Calculations on InMgCa in P4/nmm with r²SCAN (remark: doubtful) yield an electronic DOS in a window of about ±0.2 eV centered on the Fermi energy of 0.398 states/eV per atom.

Calculations on Nb2TiZrN4 (11-20) in P3m1 (d_slab = 6.0 Å) with HSE yield an electronic DOS in a window of about ±0.2 eV centered on the Fermi energy of 0.374 states/eV per atom.

With r²SCAN, we obtain for a (110)-oriented film of AlGd (thickness: approx. 8 Å) an electronic DOS in a window of about ±0.2 eV centered on the Fermi energy of 0.520 states/eV per atom, a spin polarization ratio near the Fermi energy of 37.61 % and a largest single-site spin moment (m_max) of 7.033 Bohr magnetons.

Calculations on La5P4Sb in C2/m with OFR2 yield an electronic DOS in a window of about ±0.2 eV centered on the Fermi energy of 0.094 states/eV per atom.

Calculations on a (110) film of Sr2PdCuAs4 (about 8 Å thick (on the ordered crystal's own axes), with Ni for the outermost Pd) with GGA-PBEsol yield an electronic DOS in a window of about ±0.2 eV centered on the Fermi energy of 0.447 states/eV per atom.

Calculations on the (100) surface of MnFe7 in Cmmm (5.6 Å film) with HSE12s yield an electronic DOS in a window of about ±0.2 eV centered on the Fermi energy of 0.242 states/eV per atom, a spin polarization ratio near the Fermi energy of -2.80 % and a largest single-site spin moment (m_max) of 4.245 Bohr magnetons.

With optB86b-vdW, we obtain for InNb3 (110) in P4/mmm (d_slab = 7.2 Å) an electronic DOS in a window of about ±0.2 eV centered on the Fermi energy of 1.094 states/eV per atom.

With r²SCAN, we obtain for PdIrSi2 (110) in P2_1/m (d_slab = 8.8 Å) an electronic DOS in a window of about ±0.2 eV centered on the Fermi energy of 0.408 states/eV per atom.

Calculations on CuNiYSi2 (100) in I-4m2 (d_slab = 9.8 Å) with r2SCAN+rVV10 yield an electronic DOS in a window of about ±0.2 eV centered on the Fermi energy of 0.549 states/eV per atom.

Calculations on BaAsF (001) in Cmcm (d_slab = 6.5 Å) with GGA-PBEsol (remark: doubtful) yield an electronic DOS in a window of about ±0.2 eV centered on the Fermi energy of 0.664 states/eV per atom.

Calculations on GaRhVTi (110) in F-43m (d_slab = 10.8 Å) with GGA-PBEsol yield an electronic DOS in a window of about ±0.2 eV centered on the Fermi energy of 0.681 states/eV per atom, a spin polarization ratio near the Fermi energy of 19.88 % and a largest single-site spin moment (m_max) of 2.084 Bohr magnetons.

Calculations on CuAu2Sc3 in P4/mmm with TM yield an electronic DOS in a window of about ±0.2 eV centered on the Fermi energy of 0.721 states/eV per atom.

Calculations on the (100) surface of CaPd4Bi2 in P42/mnm (12.0 Å film) with HSE yield an electronic DOS in a window of about ±0.2 eV centered on the Fermi energy of 0.463 states/eV per atom.

Calculations on AuScBa (100) in P4/nmm (d_slab = 7.2 Å) with r2SCAN+D3(BJ)-ATM yield an electronic DOS in a window of about ±0.2 eV centered on the Fermi energy of 1.581 states/eV per atom.

Calculations on the (110) surface of Cu4Zn4Al in I4/mmm (11.0 Å film) with r²SCAN (remark: doubtful) yield an electronic DOS in a window of about ±0.2 eV centered on the Fermi energy of 0.256 states/eV per atom.

Calculations on Pd2BaGe (11-20) in P6_3/mmc (d_slab = 8.8 Å) with HSE (remark: doubtful) yield an electronic DOS in a window of about ±0.2 eV centered on the Fermi energy of 0.686 states/eV per atom.

With r²SCAN, we obtain for the (110) surface of Zr5Ti4Ir4 in I4/m (22.4 Å film) an electronic DOS in a window of about ±0.2 eV centered on the Fermi energy of 0.876 states/eV per atom.

Calculations on CuMgCa (100) in P4/nmm (d_slab = 4.2 Å) with r2SCAN+D3(BJ) (remark: doubtful) yield an electronic DOS in a window of about ±0.2 eV centered on the Fermi energy of 0.498 states/eV per atom.

With MS0, we obtain for the (100) surface of BaCo2Ge2 in I4/mmm (4.0 Å film) an electronic DOS in a window of about ±0.2 eV centered on the Fermi energy of 0.436 states/eV per atom and a largest single-site spin moment (m_max) of 1.228 Bohr magnetons.

Calculations on HfY4N5 (110) in I4/m (d_slab = 21.3 Å) with r²SCAN yield an electronic DOS in a window of about ±0.2 eV centered on the Fermi energy of 0.204 states/eV per atom.

Calculations on AuMgBa (100) in P4/nmm (d_slab = 13.4 Å) with vdW-DF3-opt1 (remark: doubtful) yield an electronic DOS in a window of about ±0.2 eV centered on the Fermi energy of 0.830 states/eV per atom.

Calculations on the (100) surface of TaPtNiCu in I-4m2 (5.7 Å film) with GAM yield an electronic DOS in a window of about ±0.2 eV centered on the Fermi energy of 0.965 states/eV per atom.

With LDA+SOC, we obtain for Ru3Cr in P6_3/mmc an electronic DOS in a window of about ±0.2 eV centered on the Fermi energy of 1.048 states/eV per atom.

Calculations on Zr4CN (110) in I4_1md (d_slab = 10.8 Å) with v2-sregTM yield an electronic DOS in a window of about ±0.2 eV centered on the Fermi energy of 0.713 states/eV per atom.